Relaxed structures from a DFT study of interstitial H near the interface of amorphous HfO2 on amorphous In2O3

They can include metastable forms and reference structures, such as a clean host or a free molecule. Learned potentials proposed many of the starting structures, and made any amorphous part.

A periodic cell (HHf40In52O158, charge +1), relaxed in r2SCAN:
251
Lattice="11 0 0 0 11 0 0 0 26.2338" pbc="T T T"
O 10.879 9.494 0.011
Hf 7.716 8.141 0.217
Hf 5.584 5.48 0.332
O 9.523 7.148 0.264
O 5.834 9.465 0.257
O 10.981 4.586 0.428
O 3.894 6.449 0.529
In 9.83 0.235 0.626
O 1.07 0.834 0.562
In 1.806 5.703 0.586
O 7.728 0.877 0.743
O 2.722 3.684 0.99
O 2.794 9.682 1.109
In 5.73 0.341 1.39
In 0.768 2.91 1.403
In 4.311 8.292 1.408
O 3.786 1.276 1.591
O 6.516 7.178 1.642
O 8.671 9.35 1.66
O 9.912 1.988 1.877
In 10.733 8.335 1.895
In 7.932 2.858 2.04
O 5.584 4.606 2.108
O 1.526 7.265 2.082
In 2.132 0.153 2.447
O 6.103 2.018 2.637
In 4.193 3.069 2.697
O 1.032 4.771 2.894
O 8.238 4.69 3.098
O 0.208 10.191 3.071
O 5.637 10.161 3.223
O 1.384 1.959 3.279
In 7.502 9.173 3.33
O 4.279 7.486 3.387
In 6.47 5.95 3.458
In 10.159 5.341 3.59
O 10.012 7.456 3.717
In 2.375 6.439 3.784
In 10.306 1.414 3.9
O 8.266 1.957 4.07
O 3.513 4.51 4.176
O 7.152 7.58 4.508
O 2.704 10.552 4.487
In 6.355 0.938 4.555
O 4.361 1.994 4.644
O 10.436 3.419 4.737
In 1.582 3.605 4.654
In 4.257 9.037 4.839
O 7.905 10.409 4.946
In 0.819 9.588 5.037
O 2.261 8.042 5.276
In 8.301 3.6 5.43
O 6.413 5.015 5.418
O 1.296 5.586 5.568
In 8.958 7.523 5.637
O 10.74 0.467 5.685
O 9.248 5.497 5.663
In 4.808 3.707 5.811
In 3.223 0.865 6.116
O 6.718 2.394 6.193
O 5.128 10.68 6.151
O 1.86 2.555 6.432
O 10.384 8.878 6.461
O 4.635 7.897 6.631
In 9.022 10.55 6.649
In 10.78 4.944 6.992
In 2.641 6.719 6.986
In 6.034 6.322 7.146
O 7.592 7.879 7.191
O 4.192 5.181 7.25
O 9.682 3.105 7.414
In 0.352 1.587 7.52
O 4.24 2.32 7.462
O 1.908 10.877 7.572
In 6.042 1.353 7.838
In 5.758 9.312 7.845
O 1.577 5.004 8.144
O 7.44 10.75 8.084
O 10.082 6.435 8.313
O 10.161 0.084 8.378
In 2.996 3.604 8.527
O 7.299 5.141 8.609
O 1.709 7.677 8.567
In 0.398 9.259 8.554
O 4.746 10.928 8.977
In 8.28 7.168 9.089
O 5.958 7.644 9.118
In 8.741 3.525 9.292
O 1.55 2.143 9.352
In 2.696 0.307 9.552
O 6.662 2.365 9.58
In 0.708 6.064 9.707
O 9.588 8.849 9.695
O 10.47 4.36 10.032
In 8.674 10.792 9.972
O 4.066 4.135 10.202
In 6.056 4.449 10.18
O 1.383 9.957 10.398
O 9.391 1.796 10.542
In 5.613 0.819 10.798
O 6.684 10.013 10.892
In 0.441 2.877 11.079
O 7.929 7.318 11.19
In 5.667 7.984 11.162
O 3.64 1.052 11.306
O 7.846 4.239 11.314
O 3.568 7.409 11.278
O 0.469 7.148 11.451
O 1.689 4.725 11.555
O 5.747 5.873 11.746
In 9.706 8.288 11.813
In 1.995 8.612 11.854
In 3.664 5.398 11.951
O 9.031 10.324 12.06
In 8.458 2.534 12.307
O 6.726 1.268 12.479
In 7.689 5.869 12.72
O 1.019 1.672 12.795
O 10.237 3.688 12.866
In 3.078 2.162 12.965
In 0.242 5.524 12.956
O 4.384 3.701 13.15
O 5.825 8.634 13.189
In 7.136 10.26 13.159
O 0.219 9.036 13.303
O 9.508 6.804 13.418
H 6.52 2.409 13.516
O 3.12 9.1 13.542
In 10.278 10.845 13.629
O 9.245 1.601 14.031
O 6.947 3.182 14.028
O 4.053 6.091 14.239
O 1.504 4.074 14.308
O 3.676 1.024 14.595
Hf 0.138 2.686 14.585
O 6.891 5.749 14.645
O 8.799 9.391 14.627
O 0.82 6.524 14.735
Hf 4.497 8.143 14.742
In 2.242 10.462 14.808
Hf 5.298 4.347 14.858
O 6.879 0.351 15.121
O 0.51 0.587 15.182
Hf 10.465 8.01 15.155
O 9.578 3.633 15.608
Hf 2.412 5.556 15.565
Hf 7.968 2.18 15.687
O 1.194 8.898 15.743
O 6.241 8.373 15.761
O 3.562 3.88 15.949
O 3.884 9.783 16.07
Hf 4.914 0.647 16.211
O 5.91 2.63 16.296
O 9.255 6.527 16.287
O 3.325 7.245 16.349
Hf 7.167 6.789 16.46
Hf 8.042 10.03 16.478
O 9.117 0.797 16.592
O 0.837 2.518 16.625
O 5.66 5.386 16.753
O 10.001 9.32 16.882
Hf 9.396 4.726 17.298
Hf 0.096 0.81 17.429
O 1.724 5.095 17.391
Hf 2.247 8.559 17.419
O 8.045 3.213 17.523
O 6.237 10.702 17.459
O 3.631 1.197 17.621
Hf 2.544 3.153 17.68
O 7.798 8.352 17.758
O 1.498 10.446 17.906
Hf 6.234 3.991 18.027
O 0.653 7.511 18.14
O 7.665 5.603 18.246
O 4.384 3.46 18.566
O 10.604 4.466 18.8
Hf 9.899 8.624 18.818
O 8.469 10.372 18.806
O 10.063 1.575 19.042
O 1.482 1.704 18.956
Hf 6.555 9.68 19.133
O 3.175 9.073 19.213
Hf 2.921 0.176 19.397
Hf 1.196 5.848 19.393
O 5.827 7.849 19.385
O 3.132 6.298 19.573
O 2.12 3.916 19.652
O 9.051 7.193 19.902
O 4.968 10.756 19.899
O 6.128 4.473 20.092
Hf 0.223 2.946 20.156
Hf 7.139 6.407 20.228
O 10.488 9.904 20.247
Hf 8.933 0.593 20.43
Hf 4.087 3.676 20.542
Hf 4.021 7.681 20.526
O 7.202 1.798 20.592
O 0.501 7.424 20.662
O 3.651 1.713 20.795
O 7.185 10.237 21.055
O 0.276 4.913 21.198
O 1.917 10.76 21.21
O 9.573 2.484 21.349
O 8.427 5.131 21.29
Hf 5.628 0.779 21.549
O 5.475 6.653 21.514
Hf 0.841 9.104 21.739
Hf 7.45 3.486 21.838
Hf 9.895 6.529 21.85
O 1.085 2.472 22.001
O 3.192 4.73 21.989
O 7.798 7.588 21.992
O 2.776 8.069 22.053
O 5.371 2.849 22.153
O 9.325 0.118 22.373
O 10.009 8.523 22.642
O 4.252 10.916 22.723
Hf 2.472 1.065 22.828
Hf 8.047 9.555 22.888
Hf 1.317 4.444 23.038
O 6.459 4.781 23.198
O 0.643 6.454 23.223
Hf 10.229 1.782 23.293
Hf 6.491 6.799 23.388
O 6.781 0.322 23.505
O 8.209 2.773 23.518
Hf 4.44 4.402 23.627
O 6.162 8.831 23.634
O 0.813 0.591 23.823
O 2.992 2.824 23.818
O 1.155 9.034 23.824
O 9.202 6.277 23.895
O 10.754 3.649 24.02
O 4.566 6.437 23.975
Hf 2.625 7.309 24.017
O 2.502 5.227 24.517
Hf 5.03 10.299 24.534
Hf 10.475 7.868 24.69
O 8.583 9.011 24.8
O 3.144 0.431 24.86
O 3.528 8.912 24.915
O 9.355 1.11 25.018
Hf 7.433 1.772 25.107
In 9.402 4.756 25.338
O 6.897 6.553 25.42
O 4.991 3.877 25.511
O 5.489 1.121 25.58
O 1.282 7.37 25.615
Hf 1.785 10.093 25.558
In 3.549 2.24 25.878
O 7.84 3.601 26.193

A periodic cell (HHf40In52O158, net moment 1 μB), relaxed in r2SCAN:
251
Lattice="11 0 0 0 11 0 0 0 26.2338" pbc="T T T"
Hf 7.716 8.146 0.196
O 5.831 9.489 0.238
Hf 5.569 5.502 0.287
O 9.523 7.17 0.258
O 10.957 4.59 0.382
In 1.793 5.691 0.532
O 3.875 6.463 0.495
O 1.039 0.854 0.56
In 9.822 0.246 0.653
O 7.709 0.895 0.746
O 2.687 3.692 0.977
O 2.766 9.694 1.102
In 5.7 0.368 1.38
In 0.724 2.927 1.397
In 4.296 8.31 1.363
O 3.752 1.294 1.58
O 6.47 7.194 1.58
O 8.658 9.379 1.625
O 9.869 2.019 1.904
In 10.73 8.342 1.859
In 7.887 2.898 2.023
O 1.505 7.235 2.035
O 5.567 4.628 2.066
In 2.093 0.172 2.442
O 6.071 2.04 2.633
In 4.178 3.096 2.671
O 0.944 4.742 2.874
O 0.181 10.188 3.028
O 8.164 4.727 3.14
O 5.587 10.196 3.206
O 1.312 1.968 3.286
In 7.486 9.282 3.298
In 6.307 6.056 3.432
O 4.29 7.478 3.359
In 10.108 5.39 3.572
In 2.357 6.452 3.734
O 10.002 7.495 3.691
In 10.242 1.501 3.953
O 8.208 2.035 4.078
O 3.48 4.547 4.125
O 7.104 7.666 4.435
O 2.652 10.595 4.492
In 6.302 0.99 4.586
O 4.314 2.04 4.64
In 1.571 3.616 4.618
In 4.223 9.075 4.801
O 10.392 3.493 4.863
O 7.872 10.483 4.942
In 0.756 9.61 5.005
O 2.229 8.073 5.195
In 8.128 3.757 5.311
O 6.311 5.106 5.387
O 1.281 5.622 5.505
In 8.879 7.606 5.571
O 10.693 0.502 5.702
O 9.178 5.584 5.656
In 4.744 3.745 5.816
In 3.189 0.897 6.134
O 5.074 10.712 6.125
O 6.667 2.478 6.222
O 1.834 2.599 6.417
O 10.324 8.911 6.458
O 4.571 7.943 6.622
In 8.966 10.595 6.675
In 10.761 4.899 6.837
In 2.601 6.763 6.905
O 7.538 7.942 7.15
O 4.11 5.228 7.214
In 5.959 6.372 7.182
In 0.314 1.661 7.542
O 4.2 2.363 7.485
O 9.784 3.192 7.646
O 1.858 10.948 7.619
In 5.674 9.411 7.819
In 6.039 1.483 7.942
O 1.487 5.043 8.106
O 7.389 10.825 8.121
O 10.105 0.164 8.408
O 1.557 7.737 8.409
In 2.947 3.675 8.534
O 9.814 6.068 8.47
In 0.405 9.428 8.533
O 7.187 5.211 8.626
O 4.672 10.966 9.011
In 8.176 7.308 9.071
O 5.934 7.776 9.114
O 1.498 2.21 9.368
In 9.014 4.073 9.401
In 2.654 0.4 9.613
In 0.63 6.224 9.566
O 9.614 8.862 9.649
O 6.475 2.312 9.789
In 8.647 10.921 10.003
O 4.04 4.329 10.126
In 6.061 4.389 10.209
O 1.381 9.975 10.42
O 10.688 4.6 10.544
O 9.392 1.93 10.652
In 5.447 0.806 10.893
O 6.646 10.103 11.006
In 0.423 2.749 11.16
O 7.924 7.425 11.184
In 5.648 8.02 11.167
O 7.923 4.35 11.294
O 3.574 7.409 11.251
O 3.508 1.18 11.407
O 0.603 7.107 11.427
O 5.782 5.901 11.709
In 9.78 8.283 11.75
In 2.042 8.632 11.872
O 1.948 4.266 11.959
In 3.731 5.406 11.982
O 9.052 10.314 12.032
In 8.428 2.68 12.434
O 6.677 1.292 12.563
In 7.678 5.977 12.72
O 0.917 1.492 12.848
In 0.254 5.431 12.796
O 10.28 3.631 13.026
In 2.938 2.435 13.076
O 4.614 3.641 13.129
H 6.22 1.818 13.24
O 5.865 8.571 13.211
O 0.242 9.026 13.249
In 7.224 10.16 13.212
O 9.563 6.796 13.335
In 10.437 10.929 13.444
O 3.176 9.105 13.548
O 9.223 1.52 14.043
O 7.192 3.365 14.161
O 4.029 6.058 14.178
O 1.634 3.799 14.463
O 3.669 1.07 14.585
O 6.82 5.939 14.602
O 0.835 6.385 14.629
O 8.808 9.295 14.634
Hf 0.116 2.595 14.694
Hf 4.525 8.091 14.747
Hf 5.442 4.309 14.828
In 2.271 10.474 14.8
O 6.88 0.3 15.09
Hf 10.5 7.954 15.081
O 0.496 0.498 15.233
Hf 2.449 5.479 15.523
Hf 7.953 2.178 15.665
O 9.643 3.583 15.7
O 1.232 8.806 15.678
O 6.215 8.395 15.826
O 3.663 3.872 15.978
O 3.876 9.756 16.07
Hf 4.919 0.626 16.183
O 5.924 2.578 16.283
O 9.278 6.507 16.257
O 3.362 7.176 16.337
Hf 7.191 6.808 16.454
Hf 8.093 10.025 16.461
O 9.125 0.785 16.606
O 0.848 2.418 16.709
O 5.733 5.366 16.734
O 10.065 9.345 16.888
Hf 9.403 4.716 17.317
Hf 0.079 0.71 17.447
O 1.74 5.046 17.363
Hf 2.278 8.516 17.373
O 8.041 3.208 17.534
O 6.273 10.709 17.45
O 3.646 1.158 17.613
Hf 2.578 3.106 17.649
O 7.859 8.35 17.754
O 1.54 10.389 17.883
Hf 6.247 3.977 18.024
O 0.682 7.47 18.116
O 7.682 5.608 18.256
O 4.414 3.401 18.571
O 10.621 4.447 18.808
Hf 9.935 8.602 18.799
O 8.496 10.357 18.822
O 1.504 1.63 19.007
O 10.07 1.558 19.051
Hf 6.58 9.673 19.108
O 3.194 9.021 19.191
Hf 2.934 0.135 19.377
Hf 1.226 5.812 19.362
O 5.855 7.834 19.37
O 2.138 3.873 19.626
O 3.171 6.238 19.568
O 9.08 7.175 19.898
O 4.981 10.73 19.887
Hf 0.248 2.908 20.139
O 6.143 4.463 20.088
Hf 7.162 6.396 20.211
O 10.531 9.887 20.224
Hf 8.94 0.587 20.429
Hf 4.099 3.654 20.529
Hf 4.04 7.649 20.502
O 7.213 1.789 20.591
O 0.531 7.397 20.635
O 3.676 1.688 20.796
O 7.188 10.232 21.049
O 0.305 4.893 21.187
O 1.952 10.724 21.215
O 8.443 5.12 21.288
O 9.587 2.474 21.354
Hf 5.629 0.767 21.529
O 5.493 6.634 21.505
Hf 0.865 9.075 21.713
Hf 7.465 3.475 21.831
Hf 9.922 6.511 21.826
O 1.098 2.446 21.994
O 3.203 4.714 21.979
O 7.809 7.587 21.975
O 2.805 8.04 22.04
O 5.385 2.841 22.149
O 9.34 0.101 22.368
O 10.026 8.508 22.618
O 4.269 10.908 22.72
Hf 2.483 1.046 22.814
Hf 8.052 9.543 22.869
Hf 1.331 4.429 23.017
O 6.475 4.769 23.196
O 0.659 6.446 23.203
Hf 10.24 1.764 23.292
Hf 6.507 6.792 23.366
O 6.796 0.312 23.511
O 8.224 2.774 23.522
Hf 4.455 4.387 23.607
O 6.165 8.821 23.625
O 0.825 0.581 23.829
O 2.996 2.815 23.803
O 1.171 9.027 23.8
O 9.215 6.272 23.874
O 10.766 3.635 23.999
O 4.584 6.42 23.978
Hf 2.639 7.303 24.004
O 2.506 5.221 24.504
Hf 5.038 10.297 24.53
Hf 10.479 7.865 24.666
O 8.586 9 24.774
O 3.147 0.425 24.853
O 3.531 8.907 24.915
O 9.36 1.104 25.026
Hf 7.433 1.757 25.098
In 9.384 4.726 25.285
O 6.923 6.545 25.394
O 4.973 3.875 25.501
Hf 1.773 10.096 25.535
O 5.48 1.132 25.567
O 1.279 7.374 25.59
In 3.526 2.247 25.864
O 7.823 3.604 26.176
O 10.872 9.507 26.212

A periodic cell (HHf40In52O158, net moment 1 μB), relaxed in r2SCAN:
251
Lattice="11 0 0 0 11 0 0 0 26.2338" pbc="T T T"
O 10.881 9.491 0.003
Hf 7.714 8.151 0.211
O 5.847 9.477 0.235
Hf 5.55 5.507 0.316
O 9.523 7.147 0.252
O 10.999 4.579 0.395
O 3.872 6.486 0.525
In 9.845 0.24 0.63
O 1.069 0.832 0.562
In 1.8 5.713 0.592
O 7.739 0.868 0.737
O 2.721 3.688 0.986
O 2.799 9.675 1.111
In 5.734 0.348 1.382
In 0.765 2.918 1.414
In 4.339 8.31 1.45
O 3.781 1.274 1.584
O 6.478 7.212 1.641
O 8.659 9.328 1.67
O 9.906 1.994 1.884
In 10.707 8.328 1.903
In 7.929 2.872 2.033
O 5.566 4.616 2.083
O 1.493 7.253 2.093
In 2.125 0.147 2.452
O 6.098 2.025 2.629
In 4.186 3.07 2.693
O 1.003 4.75 2.891
O 8.255 4.746 2.971
O 0.184 10.194 3.053
O 5.607 10.146 3.198
O 1.366 1.948 3.285
In 7.472 9.157 3.339
In 6.494 5.925 3.438
O 4.247 7.485 3.414
In 10.139 5.337 3.609
In 2.353 6.433 3.796
O 10.022 7.464 3.757
In 10.281 1.42 3.91
O 8.241 1.998 4.081
O 3.495 4.492 4.174
O 7.138 7.555 4.518
O 2.66 10.538 4.496
In 6.329 0.937 4.554
O 4.336 1.965 4.644
In 1.57 3.593 4.656
O 10.424 3.415 4.773
In 4.214 9.026 4.873
O 7.872 10.425 4.933
In 0.763 9.56 5.021
O 2.225 8.033 5.299
O 6.4 4.958 5.384
In 8.279 3.552 5.524
O 1.267 5.576 5.561
O 10.697 0.454 5.692
O 9.195 5.474 5.653
In 8.94 7.508 5.672
In 4.781 3.669 5.819
In 3.179 0.842 6.131
O 6.674 2.347 6.23
O 5.075 10.653 6.188
O 1.829 2.547 6.444
O 10.347 8.88 6.485
O 4.596 7.87 6.669
In 8.971 10.54 6.66
In 10.742 4.913 6.971
In 2.604 6.709 7.004
In 6.013 6.292 7.083
O 4.164 5.154 7.236
O 7.535 7.858 7.204
O 9.628 3.079 7.425
In 0.312 1.565 7.523
O 4.193 2.292 7.494
O 1.862 10.879 7.622
In 5.974 1.281 7.861
In 5.71 9.262 7.903
O 1.525 5.01 8.139
O 7.393 10.703 8.098
O 10.023 6.431 8.265
O 10.105 0.078 8.409
In 2.928 3.591 8.518
O 7.277 5.104 8.548
O 1.673 7.682 8.597
In 0.37 9.277 8.571
In 8.228 7.128 9.103
O 4.689 10.881 9.055
O 5.948 7.576 9.184
In 8.697 3.458 9.322
O 1.473 2.158 9.363
In 2.65 0.347 9.606
O 6.598 2.324 9.591
In 0.616 6.08 9.676
O 9.55 8.8 9.718
In 5.999 4.39 10.034
O 10.394 4.383 10.03
In 8.62 10.772 9.992
O 4 4.263 10.159
O 1.335 9.983 10.457
O 9.326 1.782 10.635
In 5.565 0.792 10.879
O 6.693 9.998 10.873
In 0.325 2.869 11.079
O 7.862 7.237 11.248
In 5.728 8.064 11.198
O 3.592 1.184 11.334
O 7.774 4.215 11.271
O 3.649 7.444 11.295
O 1.623 4.68 11.531
O 0.495 7.137 11.458
O 5.724 5.652 11.845
In 9.687 8.249 11.817
In 3.51 5.452 11.916
In 2.011 8.609 11.854
O 9.039 10.272 12.07
In 8.268 2.55 12.41
H 5.57 4.822 12.364
O 6.705 1.179 12.528
O 0.954 1.614 12.74
In 7.813 5.755 12.797
O 10.192 3.704 12.887
In 3.047 2.281 13.039
In 0.243 5.502 12.962
O 4.487 3.76 13.105
O 5.843 8.668 13.211
In 10.525 0.009 13.286
O 0.203 9.045 13.297
In 7.215 10.257 13.252
O 9.543 6.795 13.416
O 3.124 9.11 13.539
O 9.276 1.568 14.009
O 7.217 3.522 14.147
O 3.965 6.111 14.146
O 1.615 3.94 14.213
O 3.664 1.056 14.599
Hf 0.125 2.666 14.605
O 6.743 6.024 14.568
Hf 4.51 8.111 14.719
O 8.733 9.279 14.705
O 0.796 6.451 14.753
In 2.257 10.468 14.824
Hf 5.408 4.331 14.862
O 0.505 0.561 15.126
Hf 10.466 8.061 15.139
O 6.913 0.379 15.156
Hf 2.44 5.532 15.53
Hf 7.955 2.236 15.604
O 9.692 3.664 15.646
O 1.226 8.856 15.719
O 3.603 3.876 15.923
O 6.146 8.424 15.857
O 3.872 9.787 16.07
Hf 4.936 0.641 16.194
O 5.915 2.642 16.242
O 9.256 6.562 16.266
O 3.351 7.203 16.338
Hf 7.168 6.865 16.437
Hf 8.105 10.11 16.495
O 9.152 0.873 16.588
O 0.905 2.464 16.595
O 5.713 5.387 16.713
O 10.083 9.432 16.908
Hf 9.41 4.769 17.288
Hf 0.102 0.775 17.399
O 1.751 5.076 17.372
Hf 2.284 8.544 17.396
O 8.05 3.258 17.466
O 6.259 10.74 17.476
O 3.682 1.198 17.625
Hf 2.578 3.14 17.655
O 7.86 8.396 17.743
O 1.551 10.44 17.869
Hf 6.264 4.017 18.018
O 0.672 7.509 18.128
O 7.666 5.644 18.242
O 4.413 3.476 18.547
O 10.621 4.471 18.785
Hf 9.933 8.639 18.809
O 8.492 10.4 18.811
O 1.512 1.692 18.946
O 10.098 1.567 19.036
Hf 6.582 9.688 19.119
O 3.191 9.061 19.202
Hf 2.942 0.17 19.377
Hf 1.221 5.844 19.374
O 5.855 7.85 19.367
O 2.143 3.909 19.634
O 3.158 6.295 19.567
O 9.073 7.208 19.896
O 4.981 10.733 19.908
Hf 0.252 2.941 20.133
O 6.153 4.48 20.084
Hf 7.161 6.417 20.22
O 10.518 9.909 20.241
Hf 8.954 0.609 20.425
Hf 4.106 3.675 20.524
Hf 4.045 7.684 20.517
O 7.217 1.804 20.581
O 0.526 7.426 20.651
O 3.68 1.713 20.775
O 7.203 10.242 21.049
O 0.303 4.919 21.18
O 1.944 10.756 21.203
O 9.595 2.494 21.335
O 8.45 5.137 21.281
Hf 5.643 0.778 21.541
O 5.497 6.662 21.512
Hf 0.866 9.103 21.733
Hf 7.468 3.491 21.826
Hf 9.915 6.535 21.838
O 1.105 2.473 21.986
O 3.212 4.726 21.975
O 7.817 7.595 21.985
O 2.8 8.063 22.049
O 5.389 2.853 22.142
O 9.339 0.123 22.366
O 10.027 8.529 22.635
O 4.267 10.928 22.721
Hf 2.484 1.065 22.821
Hf 8.058 9.56 22.878
Hf 1.33 4.447 23.022
O 6.479 4.782 23.189
O 0.651 6.456 23.214
Hf 10.242 1.787 23.284
Hf 6.519 6.799 23.387
O 6.794 0.317 23.498
O 8.218 2.758 23.499
Hf 4.456 4.4 23.612
O 6.171 8.829 23.623
O 0.824 0.595 23.811
O 3.008 2.823 23.808
O 1.171 9.035 23.819
O 9.202 6.285 23.883
O 10.758 3.66 23.995
O 4.591 6.432 23.984
Hf 2.643 7.309 24.016
O 2.518 5.229 24.496
Hf 5.042 10.3 24.531
Hf 10.483 7.874 24.684
O 8.586 9.011 24.792
O 3.149 0.429 24.861
O 3.54 8.916 24.904
O 9.375 1.11 25.013
Hf 7.45 1.768 25.102
In 9.406 4.765 25.332
O 6.907 6.549 25.426
O 4.988 3.889 25.504
O 5.499 1.131 25.57
O 1.29 7.372 25.605
Hf 1.797 10.085 25.564
In 3.552 2.244 25.874
O 7.86 3.581 26.166

A periodic cell (HHf40In52O158, charge -1), relaxed in r2SCAN:
251
Lattice="11 0 0 0 11 0 0 0 26.2338" pbc="T T T"
O 10.892 9.493 0.018
Hf 7.724 8.135 0.217
Hf 5.53 5.519 0.293
O 9.53 7.162 0.283
O 5.839 9.483 0.257
O 10.971 4.567 0.399
O 3.842 6.48 0.521
In 9.835 0.23 0.636
O 1.064 0.849 0.562
In 1.774 5.699 0.625
O 7.734 0.855 0.74
O 2.708 3.687 0.989
O 2.783 9.698 1.115
In 5.724 0.363 1.381
In 0.75 2.912 1.408
In 4.307 8.313 1.407
O 3.777 1.289 1.589
O 6.455 7.214 1.62
O 8.661 9.343 1.673
O 9.893 1.986 1.885
In 10.717 8.348 1.91
In 7.927 2.894 2.028
O 5.556 4.638 2.071
O 1.503 7.281 2.09
In 2.112 0.173 2.446
O 6.095 2.048 2.612
In 4.176 3.1 2.683
O 1.008 4.781 2.868
O 8.26 4.779 2.946
O 0.188 10.211 3.074
O 5.612 10.195 3.217
O 1.359 1.975 3.286
In 7.475 9.219 3.337
In 6.503 5.955 3.414
O 4.235 7.531 3.383
In 10.144 5.347 3.603
O 10.032 7.466 3.738
In 2.346 6.473 3.798
In 10.264 1.441 3.912
O 8.23 2.049 4.08
O 3.479 4.545 4.162
O 7.164 7.591 4.473
O 2.671 10.594 4.488
In 6.328 0.993 4.552
O 4.333 2.039 4.624
O 10.414 3.438 4.727
In 1.554 3.635 4.655
In 4.217 9.082 4.821
O 7.9 10.482 4.92
In 0.792 9.633 5.06
O 2.226 8.077 5.277
O 6.415 5.032 5.367
In 8.3 3.598 5.542
O 1.242 5.613 5.553
In 8.965 7.537 5.626
O 10.689 0.493 5.692
O 9.231 5.506 5.67
In 4.787 3.76 5.797
In 3.189 0.906 6.122
O 5.093 10.733 6.122
O 6.669 2.422 6.201
O 1.804 2.582 6.434
O 10.363 8.909 6.467
O 4.618 7.957 6.591
In 8.975 10.55 6.672
In 2.617 6.755 6.986
In 10.742 4.978 7.052
In 6.027 6.397 7.086
O 7.603 7.952 7.145
O 4.185 5.249 7.208
O 4.198 2.378 7.422
O 9.606 3.128 7.405
In 0.315 1.598 7.535
O 1.876 10.901 7.567
In 5.714 9.4 7.812
In 5.986 1.405 7.859
O 1.581 5.053 8.115
O 7.395 10.813 8.062
O 10.111 0.128 8.395
O 10.066 6.482 8.351
In 2.928 3.596 8.529
O 7.26 5.217 8.503
O 1.67 7.707 8.553
In 0.343 9.273 8.592
O 4.691 0 8.977
O 5.942 7.755 9.047
In 8.233 7.218 9.074
O 1.504 2.136 9.357
In 8.706 3.501 9.354
In 2.653 0.315 9.593
O 6.604 2.423 9.565
In 0.721 6.061 9.737
O 9.522 8.906 9.68
O 10.525 4.295 9.901
In 8.617 10.865 10.015
In 6.021 4.537 10.081
O 4.036 4.117 10.158
O 1.323 9.976 10.424
O 9.294 1.836 10.665
In 5.563 0.947 10.858
O 6.636 10.128 10.851
In 0.328 2.83 11.111
In 5.556 8.156 11.07
O 7.848 4.318 11.177
O 7.862 7.412 11.162
O 3.469 7.5 11.155
O 3.579 1.048 11.363
O 5.615 6.073 11.434
O 0.395 7.171 11.446
O 1.627 4.785 11.511
In 9.649 8.3 11.81
In 3.626 5.441 11.877
In 1.946 8.627 11.906
O 9.013 10.314 12.066
O 6.702 1.33 12.52
In 8.235 2.749 12.525
In 7.474 6.037 12.701
O 0.964 1.609 12.78
O 10.203 3.687 12.883
In 0.163 5.526 12.937
H 6.371 4.649 12.964
In 3.033 2.172 13.065
O 4.359 3.684 13.06
O 5.842 8.733 13.131
In 7.142 10.36 13.17
O 0.223 9.03 13.306
O 9.409 6.803 13.393
O 3.171 8.972 13.589
In 10.303 10.878 13.583
O 3.904 6.09 14.047
O 9.245 1.601 14.062
O 1.562 3.961 14.238
O 7.227 3.446 14.472
O 3.696 0.952 14.629
Hf 0.14 2.638 14.599
Hf 5.444 4.447 14.64
O 6.407 6.391 14.609
O 8.845 9.397 14.623
Hf 4.677 8.021 14.695
O 0.739 6.406 14.76
In 2.29 10.367 14.812
Hf 10.441 7.985 15.133
O 6.913 0.304 15.162
O 0.554 0.519 15.174
Hf 2.447 5.481 15.479
O 9.733 3.589 15.725
O 1.213 8.796 15.734
Hf 7.967 2.116 15.771
O 3.645 3.859 15.891
O 6.331 8.556 15.862
O 3.875 9.686 16.142
Hf 4.965 0.57 16.243
O 9.126 6.474 16.211
O 3.442 7.125 16.318
Hf 7.133 6.83 16.522
Hf 8.063 9.96 16.491
O 9.21 0.7 16.622
O 0.965 2.44 16.593
O 5.991 2.369 16.562
O 5.83 5.206 16.652
O 9.985 9.136 16.88
Hf 9.405 4.718 17.311
Hf 2.359 8.497 17.343
Hf 0.161 0.784 17.413
O 1.797 5.051 17.363
O 6.29 10.671 17.534
Hf 2.628 3.13 17.619
O 8.144 3.177 17.603
O 3.658 1.124 17.651
O 7.809 8.304 17.856
O 1.49 10.36 17.911
Hf 6.287 3.884 18.021
O 0.721 7.448 18.128
O 7.657 5.579 18.289
O 4.418 3.438 18.572
O 10.653 4.445 18.79
Hf 9.987 8.57 18.849
O 8.539 10.313 18.839
O 10.113 1.537 19.049
O 1.525 1.658 18.961
O 3.177 9.001 19.209
Hf 6.61 9.624 19.158
Hf 2.938 0.12 19.373
Hf 1.249 5.811 19.354
O 5.832 7.794 19.398
O 2.154 3.873 19.637
O 3.193 6.225 19.605
O 9.105 7.138 19.915
O 4.972 10.663 19.938
Hf 0.268 2.914 20.129
O 6.159 4.421 20.122
Hf 7.164 6.359 20.218
O 10.541 9.878 20.281
Hf 8.978 0.562 20.424
Hf 4.105 3.647 20.531
Hf 4.044 7.647 20.534
O 7.228 1.759 20.593
O 0.536 7.408 20.645
O 3.693 1.674 20.788
O 7.211 10.216 21.075
O 0.313 4.894 21.193
O 1.959 10.72 21.231
O 9.607 2.462 21.343
O 8.45 5.107 21.316
Hf 5.641 0.743 21.534
O 5.501 6.615 21.541
Hf 0.879 9.07 21.748
Hf 7.466 3.452 21.826
Hf 9.932 6.501 21.84
O 1.115 2.442 21.995
O 3.22 4.7 21.993
O 7.824 7.578 21.986
O 2.812 8.024 22.085
O 5.393 2.814 22.168
O 9.35 0.094 22.38
O 10.037 8.496 22.651
O 4.281 10.898 22.739
Hf 2.5 1.04 22.82
Hf 8.07 9.531 22.888
Hf 1.343 4.425 23.023
O 6.492 4.744 23.218
O 0.66 6.434 23.223
Hf 10.255 1.758 23.28
Hf 6.538 6.766 23.384
O 6.81 0.283 23.526
O 8.237 2.739 23.509
Hf 4.468 4.372 23.618
O 6.184 8.796 23.655
O 0.842 0.567 23.828
O 3.012 2.801 23.818
O 1.176 9.007 23.842
O 9.207 6.263 23.898
O 10.774 3.628 24.002
O 4.615 6.399 24.035
Hf 2.652 7.279 24.047
O 2.522 5.205 24.504
Hf 5.055 10.282 24.543
Hf 10.487 7.848 24.696
O 8.601 8.999 24.808
O 3.163 0.417 24.868
O 3.542 8.897 24.937
O 9.386 1.089 25.018
Hf 7.456 1.736 25.096
In 9.399 4.709 25.3
O 6.929 6.53 25.433
O 4.981 3.872 25.522
O 5.498 1.125 25.572
O 1.277 7.335 25.619
Hf 1.792 10.094 25.55
In 3.546 2.239 25.875
O 7.86 3.555 26.164
